Calculated properties

Task: estimate the r2SCAN+rVV10 result for trigonal ordered TiSe$_{1.5}$Te$_{0.5}$ in P3m1.
Answer: E$_f$ -1.06 eV per atom

Task: estimate the PBEsol result for tetragonal Co$_4$IrAl$_5$ in P4/mmm.
Answer: E$_f$ -0.69 eV per atom

Task: estimate the SCAN+rVV10 result for tetragonal Zr$_5$Cu$_2$In in I4/mmm (remark: doubtful: it includes the strain energy of another functional's geometry).
Answer: E$_f$ -0.25 eV per atom

Q: What does r²SCAN give for Hf2Br5Cl in Amm2 (remark: doubtful: it includes the strain energy of another functional's geometry)?
A: The E$_f$ is -1.70 eV per atom.

Q: What does SevenNet-0 (machine-learned potential) give for orthorhombic FeMnPtAu$_5$ in Pmm2 (remark: doubtful: it relaxed to a cell whose proportions differ from the given one's by over 8%)?
A: The E$_f$ is 0.04 eV per atom.

Q: What does r²SCAN give for InGaAl₃O₈ in Cm, No. 8?
A: The E$_f$ is -2.56 eV per atom.

Task: estimate the PBEsol result for tetragonal V$_5$Al$_4$ in I4/mmm.
Answer: E$_f$ -0.16 eV per atom

Q: What does PBEsol give for monoclinic In$_3$GaAs$_3$Sb in Cm?
A: The E$_f$ is -0.15 eV per atom.